Simulation summary

Crystal, Space group, Method, Remark, Result
LiY2Si2, P4/mbm, DFT-r2SCAN, -, E_form -0.71 eV/atom
Mn2FeGa, Fm-3m, DFT-r2SCAN, -, manganese 3d density of states at the Fermi energy per eV per manganese atom 0.54; iron 3d density of states at the Fermi energy per eV per iron atom 0.64; gallium 4s density of states at the Fermi energy per eV per gallium atom 0.021; gallium 4p density of states at the Fermi energy per eV per gallium atom 0.26
BaYAgSe3, Cmcm, r²SCAN+rVV10, -, first-order pressure coefficient of the electronic gap -31.2 meV/GPa; calculated volumetric deformation potential of the energy gap 1.57 eV; calculated dE_g^dir/d ln V 0.48 eV; incompressibility K 50.4 GPa
FeIn2S4, I-42m, r²SCAN+rVV10, -, average iron spin moment with its induced spin polarisation included 4 μB
NaAs, P212121, DFT-HSE06, -, "calculated smallest direct band-gap energy E_g,dir 1.21 eV; calculated E_g^SOC 1.13 eV"
La2Nb2O5Se2, I4/mmm, DFT-r2SCAN, "metallic, and in good metals electrons carry most of the heat", K/G 2.16; longitudinal acoustic velocity 5.52 km s⁻¹; shear wave velocity 2.95 km s⁻¹; average sound speed v_avg 3.30 km s⁻¹; Debye temperature T_D 375 K; theoretical minimum κ_L 0.93 W/(m K)
LaYAl2, Fm-3m, DFT-r2SCAN, -, "L* value 82; a* (CIELAB colour) 3; CIELAB b* (+ yellow, − blue) -1; metric chroma C*_ab 3"
Gd2TiO5, Pnma, DFT-r2SCAN, -, K/G 2.14; longitudinal acoustic velocity 5.91 km s⁻¹; shear wave velocity 3.17 km s⁻¹; average sound speed v_avg 3.54 km s⁻¹; Debye temperature T_D 438 K; theoretical minimum κ_L 1.2 W/(m K)